{"compound": "TiMo3Te8", "space_group": "Pmm2", "system": "Bi substituting for Te (site 3 of 4), 1 in 16", "method": "HSE06", "mean density of states in a window of roughly ±0.4 eV centred on EF [states/eV per atom]": 0.235}
{"compound": "Y2PdGa", "space_group": "Fm-3m", "system": "neutral Pd vacancy, 32-atom cell", "method": "HSE06", "mean density of states in a window of roughly ±0.4 eV centred on EF [states/eV per atom]": 0.482}
{"compound": "Ni3Ga7", "space_group": "Im-3m", "system": "Pt_Ni defect, substitution level 1/12", "method": "LDA", "mean density of states in a window of roughly ±0.4 eV centred on EF [states/eV per atom]": 0.262}
{"compound": "TaNbWSi6", "space_group": "Fmm2", "system": "neutral Ta-on-Si antisite (next to 1 Nb, 5 Si, 1 Ta and 3 W), 27-atom cell", "method": "HSE06", "mean density of states in a window of roughly ±0.4 eV centred on EF [states/eV per atom]": 0.253}
{"compound": "Au16Al7Ge", "space_group": "Cmmm", "system": "dopant pair: middle", "method": "r2SCAN", "mean density of states in a window of roughly ±0.4 eV centred on EF [states/eV per atom]": 0.235, "defect–defect interaction energy (negative if attractive) [eV]": -0.031}
{"compound": "PtPd3Ni4Si8", "space_group": "Pm", "system": "neutral v_Pd defect (site 1 of 3), supercell of 32 atoms", "method": "r2SCAN+SOC", "mean density of states in a window of roughly ±0.4 eV centred on EF [states/eV per atom]": 0.271}
{"compound": "Ta2MoRh9", "space_group": "P4/mmm", "system": "neutral v_Mo defect, supercell of 48 atoms", "method": "BEEF-vdW", "mean density of states in a window of roughly ±0.4 eV centred on EF [states/eV per atom]": 0.715}
{"compound": "Cr3N", "space_group": "P312", "system": "neutral He_i defect, supercell of 24 atoms", "method": "HSE06", "mean density of states in a window of roughly ±0.4 eV centred on EF [states/eV per atom]": 0.497}
{"compound": "Zr4C2N", "space_group": "Cmmm", "method": "LAK", "mean density of states in a window of roughly ±0.4 eV centred on EF [states/eV per atom]": 0.303}
{"compound": "cubic BaNbO3", "system": "La_Nb defect, substitution level 1/7", "method": "PBEsol", "mean density of states in a window of roughly ±0.4 eV centred on EF [states/eV per atom]": 0.226}
{"compound": "L10 NiPt", "space_group": "P4/mmm", "system": "Li_Pt defect, substitution level 1/16", "method": "r2SCAN", "mean density of states in a window of roughly ±0.4 eV centred on EF [states/eV per atom]": 0.935, "spin polarization near the Fermi level [%]": -56.07, "total spin magnetic moment of the cell [μ_B]": 19.79, "largest local magnetic moment (spin contribution) [μ_B]": 0.972}
{"compound": "TiCr6P4", "space_group": "P-6m2", "system": "As_P defect (6-fold site), with 12.5% arsenic", "method": "PBEsol", "mean density of states in a window of roughly ±0.4 eV centred on EF [states/eV per atom]": 0.981}
{"compound": "Sc12TiIn3", "space_group": "P4/mmm", "system": "neutral Ti-on-Sc antisite (site 3 of 5), 32-atom cell", "method": "r2SCAN", "mean density of states in a window of roughly ±0.4 eV centred on EF [states/eV per atom]": 1.369}
{"compound": "YPdGa2", "space_group": "Cmcm", "system": "neutral Pd-on-Y antisite, 32-atom cell", "method": "r2SCAN", "mean density of states in a window of roughly ±0.4 eV centred on EF [states/eV per atom]": 0.418}
{"compound": "Ti2TaMoCo8", "space_group": "Pmm2", "system": "Mg_Ti defect (next to 12 Co, 2 Ta and 2 Ti), substitution level 1/4", "method": "r2SCAN+rVV10", "remark": "doubtful", "mean density of states in a window of roughly ±0.4 eV centred on EF [states/eV per atom]": 0.974, "spin polarization near the Fermi level [%]": -27.03, "total spin magnetic moment of the cell [μ_B]": 24.06, "largest local magnetic moment (spin contribution) [μ_B]": 1.649}
{"compound": "Mn5Si3-type Zr5Si3", "space_group": "P6_3/mcm", "method": "LDA", "mean density of states in a window of roughly ±0.4 eV centred on EF [states/eV per atom]": 0.551}
{"compound": "Cr2NiB2", "space_group": "Immm", "system": "Pt_Ni defect, substitution level 1/7", "method": "PBEsol", "mean density of states in a window of roughly ±0.4 eV centred on EF [states/eV per atom]": 0.662}
{"compound": "ScRhPt2", "space_group": "P4/mmm", "system": "Mg_Sc defect, substitution level 1/8", "method": "PBEsol", "mean density of states in a window of roughly ±0.4 eV centred on EF [states/eV per atom]": 0.788}
{"compound": "TiCr", "space_group": "P6_3/mmc", "method": "HISS", "mean density of states in a window of roughly ±0.4 eV centred on EF [states/eV per atom]": 0.927}
{"compound": "B11 TiAu", "space_group": "P4/nmm", "system": "Mg substituting for Au, 1 in 16", "method": "r2SCAN", "mean density of states in a window of roughly ±0.4 eV centred on EF [states/eV per atom]": 0.533}
{"compound": "Ta3Mo5", "space_group": "Im-3m", "system": "neutral v_Mo defect (next to 8 Mo), supercell of 32 atoms", "method": "r2SCAN+SOC", "mean density of states in a window of roughly ±0.4 eV centred on EF [states/eV per atom]": 0.677}
{"compound": "Cu2Cr3SbS8", "space_group": "R-3m", "method": "GAM", "mean density of states in a window of roughly ±0.4 eV centred on EF [states/eV per atom]": 0.293, "spin polarization near the Fermi level [%]": 42.91, "largest local magnetic moment (spin contribution) [μ_B]": 3.152}
{"compound": "Fe2Pd5", "space_group": "P-1", "system": "Al_Fe defect, substitution level 1/8", "method": "TASK", "mean density of states in a window of roughly ±0.4 eV centred on EF [states/eV per atom]": 0.571, "spin polarization near the Fermi level [%]": -55.74, "total spin magnetic moment of the cell [μ_B]": 28.97, "largest local magnetic moment (spin contribution) [μ_B]": 3.592}
{"compound": "Ba3Sc2ZrO9", "space_group": "P-3m1", "system": "neutral v_Ba defect (site 1 of 2), supercell of 30 atoms", "method": "OFR2", "mean density of states in a window of roughly ±0.4 eV centred on EF [states/eV per atom]": 0.964}
{"compound": "Sc3Fe4Ge2Si2", "space_group": "Immm", "method": "PBEsol", "remark": "not the ground state", "mean density of states in a window of roughly ±0.4 eV centred on EF [states/eV per atom]": 0.904, "spin polarization near the Fermi level [%]": -36.21, "largest local magnetic moment (spin contribution) [μ_B]": 1.549}
{"compound": "NbVMo2", "space_group": "Fm-3m", "method": "r2SCAN", "mean density of states in a window of roughly ±0.4 eV centred on EF [states/eV per atom]": 0.726}
{"compound": "MgAgF4", "space_group": "P21/c", "method": "r2SCAN-L", "mean density of states in a window of roughly ±0.4 eV centred on EF [states/eV per atom]": 0.330}
{"compound": "Sc4SnBiN2", "space_group": "P-6m2", "method": "PBEsol", "mean density of states in a window of roughly ±0.4 eV centred on EF [states/eV per atom]": 0.427}
{"compound": "RuRh2Pd", "space_group": "P4/mmm", "system": "Au_Ru defect, substitution level 1/8", "method": "PBEsol", "mean density of states in a window of roughly ±0.4 eV centred on EF [states/eV per atom]": 1.188}
{"compound": "Zr2Ta3C5", "space_group": "R-3m", "system": "O_C defect (site 3 of 3), with 6.67% oxygen", "method": "PBEsol", "mean density of states in a window of roughly ±0.4 eV centred on EF [states/eV per atom]": 0.240}
{"compound": "Hf2RhAl3", "space_group": "R-3m", "system": "neutral Al_Rh defect, supercell of 24 atoms", "method": "r2SCAN+SOC", "mean density of states in a window of roughly ±0.4 eV centred on EF [states/eV per atom]": 0.653}
{"compound": "PtCu5", "space_group": "Cm", "method": "HISS", "mean density of states in a window of roughly ±0.4 eV centred on EF [states/eV per atom]": 0.247}